Calculated properties

## SnSiO3 (R-3)
r2SCAN+rVV10 results
hydrostatic pressure coefficient of the energy gap: -397 meV/GPa
calculated ∂E_g/∂(ln V): 9.88 eV
calculated a_V (lowest direct gap): 3.64 eV
bulk modulus under hydrostatic loading: 24.9 GPa

## CaLaGa3O7 (P21)
r2SCAN + SOC results
valence-band spin-splitting energy: 6 meV
coefficient α of the SOC-induced valence-band spin splitting: 0.08 eV Å
spin splitting Δ_CB: 0.00 meV

## Fe5Pt6Al (Cmmm)
r2SCAN results
volume per atom: 14.0 A^3/atom

## La4PtBr5 (P-1)
r2SCAN+rVV10 results
ΔE_hull: 6 meV/atom
cohesion energy: 4.89 eV atom⁻¹
ρ: 6.05 g cm⁻³
formation enthalpy with spin-orbit coupling: -1.841 eV atom⁻¹

## Mg5PdIn4 (P4/mmm)
r2SCAN results
4d-projected local density of states at the Fermi level per eV per palladium atom: 0.16
5s-projected local density of states at the Fermi level per eV per indium atom: 0.12
5p-projected local density of states at the Fermi level per eV per indium atom: 0.45

## Pb2MnReO6 (C2/m)
r2SCAN+U results
6s-projected local density of states at the Fermi level per eV per lead atom: 0.011
6p-projected local density of states at the Fermi level per eV per lead atom: 0.12
3d-projected local density of states at the Fermi level per eV per manganese atom: 0.050
5d-projected local density of states at the Fermi level per eV per rhenium atom: 1.32
2p-projected local density of states at the Fermi level per eV per oxygen atom: 0.13

## Sr3PoO6 (P21/c)
HSE06 results
calculated E_g^dir: 3.75 eV
calculated band gap with SOC: 3.53 eV
calculated minimum direct band gap with spin-orbit coupling: 3.79 eV

## InRh3O6 (Cmmm)
r2SCAN results
average In Bader charge: 1.91 e
average Rh Bader charge: 1.37 e
average O Bader charge: -1.00 e

## PbAc2S4 (I-42d)
r2SCAN+rVV10 results
energy spacing of the two uppermost valence bands: 0.00 eV

## Tl2HfW3O12 (R-3m)
r2SCAN results
W 5d orbital occupancy per atom: 3.0
occupied W 5d band center relative to the valence band maximum: -4.13 eV
O 2p orbital occupancy per atom: 4.9
occupied O 2p band center relative to the valence band maximum: -2.22 eV

## SrCa3Mg3 (Cmmm)
r2SCAN results
σ_abs/V for a small spherical nanoparticle in water at λ = 400–700 nm: 44 μm²/μm³
σ_abs/V for a small spherical nanoparticle in water at λ = 700–1350 nm: 5.8 μm²/μm³

## Ni2CoV2O8 (Cmce)
r2SCAN+U results
effective mass of electrons along the crystallographic a axis: 2.7 m0
m_e* along c: 9.5 m0
electron effective mass along the b axis: 10 m0

## CsPb2F5 (I4/mmm)
r2SCAN+rVV10 results
formation energy per atom: -2.67 eV atom⁻¹

## V6MnFe (Pm-3)
r2SCAN results
colour parameter L*: 85
colour parameter a*: -2
CIE b*: 8
chroma (C*_ab): 8

## Ba2LaZnSe5 (Cmc21)
r2SCAN+rVV10 results
Ba 5p orbital occupancy per atom: 6.0
occupied Ba 5p band center relative to the valence band maximum: -12.33 eV
La 5d orbital occupancy per atom: 1.8
La 4f orbital occupancy per atom: 0.2
occupied La 4f band center relative to the valence band maximum: -1.13 eV
Zn 3d orbital occupancy per atom: 10

## CaYCuAs2 (P63mc)
r2SCAN results
reflectance at 450 nm: 38 %
reflectance at 550 nm: 53 %
reflectance at 633 nm: 51 %
reflectance at 650 nm: 51 %

## Hf5ZrC6 (C2/m)
r2SCAN results
volume per atom: 12.6 A^3/atom

## Sc6BiSb5 (C2/m)
r2SCAN+rVV10 results
ε_1 at 633 nm: 8.2
imaginary part of the dielectric constant at a wavelength of 633 nm: 16

## Mn2TaTe3 (P21/m)
r2SCAN+rVV10 results
modulus of the Ta atomic spin moment with SO coupling: 0.73 Bohr magnetons

## Na6CdI8 (Fm-3m)
r2SCAN+rVV10 shifted to the HSE06 gap results
long-wavelength index of refraction: 1.90
ε_∞: 3.61
optical constant n at 589 nm: 1.96
Abbe no.: 21
direct absorption edge (α = 1 μm⁻¹): 3.59 eV
calculated absorption onset energy minus bandgap: 0.09 eV

## Ti3V4Mo2 (C2/m)
r2SCAN results
average Ti Bader charge: 0.89 e
average V Bader charge: 0.01 e
average Mo Bader charge: -1.36 e

## Ti2Mn12P7 (P-6)
r2SCAN results
⟨V_Bader⟩(Ti): 10.4 Å³
⟨V_Bader⟩(Mn): 10.5 Å³
⟨V_Bader⟩(P): 16.5 Å³

## La2Cu6P3 (P-62m)
r2SCAN results
La 5d orbital occupancy per atom: 2.4
occupied La 5d band centre relative to E_F: -3.16 eV
La 4f orbital occupancy per atom: 0.2
occupied La 4f band centre relative to E_F: -2.40 eV
Cu 3d orbital occupancy per atom: 9.7
occupied Cu 3d band centre relative to E_F: -3.25 eV

## Zr2Fe2In (Cmmm)
r2SCAN results
ρλ along the worst axis: 49.7 ×10⁻¹⁶ Ω m²